Computed values

Calculations on an O atom (bonded to 3 In and 1 Ga; 3.76 Å from the defect) at an O vacancy (charge 0; the missing O was bonded to 2 In and 1 Ga; nearest metals Ga at 1.5 Å, In at 1.8 Å, In at 2.4 Å, Zn at 3.2 Å and Zn at 3.2 Å) in amorphous InGaZnO4 (cooled at 3 K/ps) with HSE06 on r2SCAN geometries (remark: such values missed their lab check; a learned potential made the glass) yield an electric quadrupole coupling constant C_Q of the O-17 nucleus of -2.55 MHz.